Computed values

B2GP-PLYP-D3(BJ)//ωB97X-D3(BJ) predicts that the gas-phase ion-pair formation e⁻ + AlF3(SMe2) → AlF2(SMe2)⁺ + F⁻ + e⁻ (remark: not checked against measurements) has a thermochemical threshold energy at 0 K of 9.72 eV.

CCSD(T)//ωB97X-D3(BJ) predicts that the SO<sub>2</sub>⁺ + OH + 2e⁻ channel in electron ionization of gas-phase SO<sub>2</sub>(OH) (remark: not checked against measurements) has a thermochemical threshold energy at 0 K of 13.38 eV.

r2SCAN-D4//ωB97X-D3(BJ) predicts that the gas-phase reaction e + WF<sub>5</sub>Cl → WF<sub>4</sub>Cl + F⁺ + 2e (remark: not checked against measurements) has a thermochemical threshold energy at 0 K of 22.57 eV.

PBE0-D3(BJ)//ωB97X-D3(BJ) gives dissociative electron attachment to gas-phase TiHCl yielding TiH⁻ + Cl (remark: not checked against measurements) a thermochemical threshold energy at 0 K of 4.23 eV.

ωB97M-V//ωB97X-D3(BJ) gives the gas-phase ion-pair formation e⁻ + SiH(OMe) → Si(OMe)⁺ + H⁻ + e⁻ (remark: not checked against measurements) a thermochemical threshold energy at 0 K of 8.48 eV.

ωB97M-V//ωB97X-D3(BJ) gives the gas-phase ion-pair dissociation e⁻ + AuCl(PF<sub>3</sub>) → Au(PF<sub>3</sub>)⁺ + Cl⁻ + e⁻ (remark: not checked against measurements) a thermochemical threshold energy at 0 K of 8.06 eV.

CCSD(T)//ωB97X-D3(BJ) predicts that the gas-phase DEA channel SnF<sub>3</sub>(OH) + e⁻ → SnF<sub>3</sub>⁻ + OH (remark: not checked against measurements) has a thermochemical threshold energy at 0 K of -0.41 eV.

CCSD(T)//ωB97X-D3(BJ) gives the gas-phase dissociative electron attachment e⁻ + SiMe2 → SiMe⁻ + CH3 (remark: not checked against measurements) a thermochemical threshold energy at 0 K of 2.30 eV.

PBE0-D3(BJ)//ωB97X-D3(BJ) gives dissociative electron attachment to gas-phase NF<sub>2</sub>Br yielding NF<sub>2</sub>⁻ + Br (remark: not checked against measurements) a thermochemical threshold energy at 0 K of 0.12 eV.

r2SCAN-D4//ωB97X-D3(BJ) predicts that the gas-phase reaction e + RuBr<sub>2</sub>(CO)<sub>2</sub> → RuBr(CO)<sub>2</sub> + Br⁺ + 2e (remark: not checked against measurements) has a thermochemical threshold energy at 0 K of 14.42 eV.

PBE0-D3(BJ)//ωB97X-D3(BJ) predicts that the gas-phase ion-pair formation e⁻ + RhMeCl → RhMe⁺ + Cl⁻ + e⁻ (remark: not checked against measurements) has a thermochemical threshold energy at 0 K of 7.69 eV.

CCSD(T)//ωB97X-D3(BJ) gives dissociative electron attachment to gas-phase SiH<sub>2</sub>(AsH<sub>3</sub>) yielding SiH(AsH<sub>3</sub>)⁻ + H (remark: not checked against measurements; a ground state's spin is unsure) a thermochemical threshold energy at 0 K of 2.46 eV.

CCSD(T)//ωB97X-D3(BJ) predicts that the gas-phase dissociative ionization e⁻ + tBuNH2 → tBu⁺ + NH2 + 2 e⁻ (parent molecule: tert-butylamine) has a thermochemical threshold energy at 0 K of 10.43 eV.

PBE0-D3(BJ)//ωB97X-D3(BJ) gives the gas-phase ion-pair formation e⁻ + Ga(PH3) → Ga⁻ + PH3⁺ + e⁻ (remark: not checked against measurements; an atom's spin-orbit lowering may be too small) a thermochemical threshold energy at 0 K of 9.72 eV.

B2GP-PLYP-D3(BJ)//ωB97X-D3(BJ) predicts that the gas-phase reaction e + CdCl<sub>2</sub> → CdCl + Cl⁺ + 2e (remark: not checked against measurements) has a thermochemical threshold energy at 0 K of 16.69 eV.

B2GP-PLYP-D3(BJ)//ωB97X-D3(BJ) gives the gas-phase dissociative electron attachment e⁻ + HfCp2F → HfCp2⁻ + F (remark: not checked against measurements) a thermochemical threshold energy at 0 K of 6.65 eV.

r2SCAN-D4//ωB97X-D3(BJ) predicts that the gas-phase EI fragmentation SnClI<sub>2</sub> + e⁻ → [SnI<sub>2</sub>]⁺ (rearrangement ion) + Cl + 2e⁻ (remark: not checked against measurements) has a thermochemical threshold energy at 0 K of 10.92 eV.

B2GP-PLYP-D3(BJ)//ωB97X-D3(BJ) gives the gas-phase dissociative ionization e⁻ + SeO2Br → SeO2 + Br⁺ + 2 e⁻ (remark: not checked against measurements) a thermochemical threshold energy at 0 K of 11.71 eV.

PBE0-D3(BJ)//ωB97X-D3(BJ) predicts that the gas-phase electron-impact dissociative ionization CF<sub>3</sub>SH + e⁻ → SH⁺ + CF<sub>3</sub> + 2e⁻ (parent molecule: trifluoromethanethiol) (remark: not checked against measurements) has a thermochemical threshold energy at 0 K of 13.52 eV.

r2SCAN-D4//ωB97X-D3(BJ) predicts that the gas-phase dissociative electron attachment e⁻ + NbF5(PH3) → NbF4(PH3)⁻ + F (remark: not checked against measurements; a ground state's spin is unsure) has a thermochemical threshold energy at 0 K of 4.19 eV.

ωB97M-V//ωB97X-D3(BJ) predicts that the gas-phase DI channel e⁻ + SBr<sub>2</sub> → 2e⁻ + SBr⁺ + Br (remark: not checked against measurements) has a thermochemical threshold energy at 0 K of 11.40 eV.

B2GP-PLYP-D3(BJ)//ωB97X-D3(BJ) predicts that the gas-phase reaction e + SnOI<sub>2</sub> → SnI<sub>2</sub> + O⁺ + 2e (remark: not checked against measurements) has a thermochemical threshold energy at 0 K of 16.20 eV.

PBE0-D3(BJ)//ωB97X-D3(BJ) predicts that the gas-phase dissociative electron attachment e⁻ + GaH2(NEt2) → GaH2⁻ + NEt2 (remark: not checked against measurements) has a thermochemical threshold energy at 0 K of 2.12 eV.

ωB97M-V//ωB97X-D3(BJ) predicts that the gas-phase reaction e + IrO<sub>4</sub> → IrO<sub>3</sub> + O⁺ + 2e (remark: not checked against measurements; unsure, as CCSD(T) disagrees; the double hybrid and the other functionals disagree) has a thermochemical threshold energy at 0 K of 15.75 eV.

r2SCAN-D4//ωB97X-D3(BJ) predicts that the gas-phase ion-pair formation e⁻ + SiH(SH) → SiH⁺ + SH⁻ + e⁻ (remark: not checked against measurements) has a thermochemical threshold energy at 0 K of 9.80 eV.

ωB97M-V//ωB97X-D3(BJ) predicts that the gas-phase dissociative ionization e⁻ + Hf(NMe2)(OH)3 → Hf(OH)3⁺ + NMe2 + 2 e⁻ (remark: not checked against measurements) has a thermochemical threshold energy at 0 K of 10.35 eV.

B2GP-PLYP-D3(BJ)//ωB97X-D3(BJ) gives the gas-phase ion-pair formation e⁻ + CH2=CMeCOOMe → CH3C(CH2)CO⁺ + OCH3⁻ + e⁻ (parent molecule: methyl methacrylate) (remark: not checked against measurements) a thermochemical threshold energy at 0 K of 9.28 eV.

PBE0-D3(BJ)//ωB97X-D3(BJ) gives the gas-phase dissociative electron attachment e⁻ + SiMe3Cl → SiMe3 + Cl⁻ (remark: not checked against measurements) a thermochemical threshold energy at 0 K of 1.43 eV.

r2SCAN-D4//ωB97X-D3(BJ) predicts that the gas-phase dissociative ionization e⁻ + AlH3(NCMe) → AlH3⁺ + MeCN + 2 e⁻ (NCMe: acetonitrile) (remark: not checked against measurements) has a thermochemical threshold energy at 0 K of 11.13 eV.

r2SCAN-D4//ωB97X-D3(BJ) gives the gas-phase dissociative electron attachment e⁻ + 1-C4H8 → CH3CHCHCH2 + H⁻ (parent molecule: 1-butene) (remark: not checked against measurements) a thermochemical threshold energy at 0 K of 2.56 eV.

PBE0-D3(BJ)//ωB97X-D3(BJ) predicts that the gas-phase dissociative ionization e⁻ + HfF4(NHMe2) → HfF4 + HNMe2⁺ + 2 e⁻ (remark: not checked against measurements) has a thermochemical threshold energy at 0 K of 9.18 eV.

B2GP-PLYP-D3(BJ)//ωB97X-D3(BJ) predicts that the gas-phase reaction e + SiF<sub>2</sub>I<sub>2</sub> → SiF<sub>2</sub>I + I⁺ + 2e (remark: not checked against measurements) has a thermochemical threshold energy at 0 K of 13.42 eV.